DFT results

r²SCAN+rVV10 predicts that a free-standing HfO$_{2}$ slab (parent phase: antipolar orthorhombic Pbca, orientation: (001), cation layers: 6) (indices based on a 10.0 × 5.2 × 5.0 Å unit cell, no adsorbates, 2 Gd_Hf + 1 V_O per 52 Å² cell, dopants at the slab center) (remark: not checked against measurements) has a layer-resolved mean bond-vector change on doping, cation layer 1 from either surface, face-averaged of 0.18 Å, a layer-resolved mean bond-vector change on doping, cation layer 2 from either surface, face-averaged of 0.21 Å and a layer-resolved mean bond-vector change on doping, cation layer 3 from either surface, face-averaged of 0.30 Å.

r²SCAN with a full core hole gives the mean spectrum of 8 random O atoms in amorphous Ga-Zn-O with Ga:Zn = 2:1 (no defects, quench #5, broadening = 1 eV, energy calibrated to expt. ZnO peak) (remark: such values missed their lab check; a learned potential made the glass) an O K-edge absorption onset at a cross section of 0.25 Mb of 532.67 eV, an E$_{centroid}$ (O K-edge XAS, 528–548 eV) of 538.69 eV, a position of the 1st of 2 absorption peaks at the O K edge of 534.7 eV and an O K-edge XAS peak position (peak 2 of 2) of 537.5 eV.

DD-RSH-CAM gives an As$_\text{Zn}$ center in Zn$_{4}$SeS$_{3}$ (space group P$\bar{4}$3m) (atomically ordered alloy) a (+/0) level relative to the valence band maximum of 2.27 eV, a (+/0) level's depth below the conduction band minimum of 1.44 eV, a (0/−) level relative to the valence band maximum of 2.88 eV and a (0/−) level's depth below the conduction band minimum of 0.82 eV.

DFT (r2SCAN) gives a Ga atom (bonded to 4 O; 3.79 Å from the defect) at an O vacancy holding one H (charge -1; as H on metal; the missing O was bonded to 3 Ga; nearest metals Ga at 1.4 Å, Ga at 1.7 Å, Ga at 2.1 Å, Ga at 3.1 Å and Ga at 3.5 Å) in amorphous Ga$_{2}$O$_{3}$ (a-Ga$_{2}$O$_{3}$) (remark: not checked against measurements; a learned potential made the glass; metals trap two of the electrons; without the cell's charged background, about 0.2 eV higher per unit of positive charge; with the core hole its sign may differ) a Ga 1s BE shift (initial state only) vs. mean Ga BE of the defect-free film of -0.17 eV and a Ga 1s binding energy shift without final-state effects, relative to the same atom in the absence of the defect of -0.06 eV.

PBE0-D3(BJ) on r²SCAN+rVV10 geometries predicts that the reaction Si-Si + HBr → Si-Br + H-Si of one molecule with one Si-Si bond in amorphous SiOₓ with x = 1.75 (modelled as Si40O70) (at one 2.32 Å bond picked for a low transition state, with the attacked Si bonded to 3 O and 1 Si, and the leaving Si to 3 O and 1 Si at angles of 104°, 114° and 115° to the bond) (remark: barely checked against measurements; the glass is a bond-switching model; other bonds change too; probably about 0.2 eV too low, to judge by coupled cluster on molecules) has an energy of the transition state with respect to the separated reactants (free molecule and glass) of 0.91 eV and a transition-state energy above the molecule's lowest state beside the bond of 1.34 eV.

r²SCAN + harmonic transition-state theory predicts that an As dangling bond (backed by two Ga and one As) near the interface of Al2O3 on As-terminated GaAs(001) (1.6 Å into the GaAs from interface 2, the lower As-terminated (001) face of GaAs against Al2O3, total charge 0, reaction: As-H + H2O → As-OH + H2) (remark: one path at one site in one model; a route with other bond changes is lower; an end point may not be fully relaxed; more than one step, with one saddle converged; a lower spin state wasn't relaxed; only H's modes are counted, with one too many at the saddle; no tunnelling; not checked against measurements) has a reverse H/D kinetic isotope effect at 125 °C of 1.5 and a reverse H/D kinetic isotope effect at 400 °C of 1.3.

DFT (r2SCAN) predicts that MgAl$_{2}$O$_{4}$ (magnesium aluminum oxide) (space group Fd$\bar{3}$m) (spinel lattice, [11$\bar{2}$] shear in the (111) plane, with all other stresses relaxed) has an elastic strain energy per atom at a shear strain of 1.4% of 0.4 meV per atom, an elastic strain energy per atom at a shear strain of 3.5% of 2.7 meV per atom, an elastic strain energy per atom at a shear strain of 7% of 10.4 meV per atom, an elastic strain energy per atom at a shear strain of 10.5% of 22.2 meV per atom, an elastic strain energy per atom at a shear strain of 14% of 37.3 meV per atom and an elastic strain energy per atom at a shear strain of 17.5% of 55.1 meV per atom.

RPBE ΔSCF on r²SCAN+rVV10 geometries gives a Cl atom (bonded to Mo) of intact adsorbed MoOCl4 on clean TiN(100) surface (adsorbate coverage of 0.86 per nm²) (remark: not checked against measurements; partly dissociated, with a bond stretched by over 18%; may be in another magnetic state; a charge-transfer final state, so the main line may lie higher) a Cl 2p3/2 binding energy shift relative to Cl bonded to Mo in gas-phase MoOCl$_{4}$ (work function of the adsorbate-free surface added) of -5.81 eV.

r²SCAN+rVV10 predicts that a vacuum-separated Hf$_{0.5}$Zr$_{0.5}$O$_{2}$ ($\bar{1}$11) slab containing 6 cation layers and constructed from the monoclinic structure (space group P21/c) (layer-ordered Hf/Zr, no adsorbates, 2 Nd on Hf sites with 1 O vacancy per 44 Å² cell, dopants in the middle layers) (remark: not checked against measurements) has an average effective coordination number of Nd of 7.25, an average bond length around neodymium of 2.388 Å, an average Bader charge of Nd of 2.17 e, a minimum Nd–Nd separation of 3.83 Å, a nearest oxygen vacancy–neodymium distance of 1.95 Å and a mean change in the vectors of bonds distant from the dopant sites of 0.11 Å.

HSE06-D3//r²SCAN+rVV10 gives NO on fluorinated wurtzite ZnO(10$\bar{1}$0) with 11.9 F/nm² (not dissociated, surface concentration 0.75E14 cm-2) (remark: not checked against measurements; the gap nearly closes, so it's sensitive to the cell and method; the surface is metastable, as it has a lower form) an electronic adsorption energy ΔE$_{ads}$, exothermic negative of -0.19 eV.

hybrid DFT (HSE06) predicts that the (Mg$_\text{Hf}$–W$_\text{Hf}$) defect complex in m-hafnium dioxide (charge -2, spin 1, about C1 symmetry, nucleus: Hf with 7 O at 2.04 to 2.25 Å, 3.42 Å from the atom with the most spin) (remark: hardly checked against measurements for such a metal; the isotropic part lacks core polarization) has a principal component of A(¹⁷⁷Hf) with the smallest absolute value of 7.53 MHz, an intermediate-magnitude principal value of the ¹⁷⁷Hf hyperfine tensor of 7.97 MHz and a principal component of A(¹⁷⁷Hf) with the largest absolute value of 8.48 MHz.

r²SCAN+rVV10 on rev-vdW-DF2 geometries gives an ordered monolayer of the thiol C8H18S (R-SH → RS* + ½ H2, R = octyl) on bare (0001) surface of θ-TaN ending in an Ta layer (molecular coverage 4.48 nm⁻², 1 per periodic cell) (remark: this kind of calculation missed its lab check; such changes were mostly too negative) an overlayer-induced change in work function ΔW of -2.09 eV.